Calculated properties

Ag₂BeGeTe₃Se (#1), +3% biaxial strain in the (001) plane; r2SCAN; minimum optical phonon frequency ω_min at the Γ point (imaginary modes negative): 27.77 cm^-1
Nb₂TiBaO₈ (#12); PBEsol; effective mass of electrons: 1.28 m0
Heusler AlRu₂Ti; r2SCAN; minimum optical phonon frequency ω_min at the Γ point (imaginary modes negative): 192.0 cm^-1
ordered Hf₀.₅Zr₀.₅CrMo (#44); HSE06; formation energy from the elements: 0.31 eV atom⁻¹
WPtCaO₆ (#149); LDA; V/N: 12.5 Å3/atom
MoV (#65); PBEsol (remark: without LO-TO splitting); highest Γ-point phonon frequency: 287 cm^-1
Ta2CSb (P63/mmc); HSE06; density of states within about 0.2 eV of the Fermi energy: 0.345 states/eV per atom; VRH shear modulus G: 103.3 GPa; modulus of elasticity (Hill average): 264.9 GPa; elastic stiffness coefficient c11: 313.7 GPa; elastic stiffness coefficient c12: 128.6 GPa; elastic stiffness coefficient c13: 151.1 GPa
ordered Ga₀.₅Al₀.₅BN₂ (#160), at 20 GPa; LDA; computed smallest direct gap: 3.961 eV
Ni₈Co (#139); WC; total magnetic moment per atom: 0.75 μ_B/atom
Au₂AsPO₈ (#5); vdW-DF2 (remark: doubtful: it relaxed to a cell whose proportions differ from the given one's by over 8%); computed smallest direct gap: 1.603 eV
SnPbGe3Si3 (Pm); SevenNet-0 (machine-learned potential); bulk modulus K: 55 GPa
VO₃ (#166); PBEsol (remark: doubtful); formation energy from the elements: -1.69 eV atom⁻¹
GaGeO₃ (#162), -1.2% uniaxial strain along [11-20]; r2SCAN; length of lattice vector c: 5.863 Å; ρ_calc: 5.111 g/cc; mean nearest-neighbor separation: 1.818 Å; smallest first-neighbour distance of oxygen: 1.781 Å; longest O bond length in the first coordination shell: 1.976 Å; strain averaged over the two transverse directions: 0.354 %
AgYSe₂ (#12), +1% biaxial strain in the (010) plane; LDA; V/N: 24.6 Å3/atom
HfCaGeO₅ (#15); PBEsol; minimum optical phonon frequency ω_min at the Γ point (imaginary modes negative): -27.91 cm^-1; ⟨ε_∞⟩: 3.843; orientationally averaged refractive index in the long-wavelength limit: 1.960
LuAcNa₂Se₄ (#10); PBEsol; harmonic average of the effective mass of holes over crystal directions: 0.467 m0; VRH shear modulus G: 22.76 GPa; modulus of elasticity (Hill average): 56.78 GPa; Hill-averaged Poisson ratio: 0.247; aggregate compressional wave velocity V_P: 3.393 km s⁻¹